[r2SCAN+rVV10] Bi₈Cd₄Mg₄Li₇Na in Cm: incompressibility = 36 GPa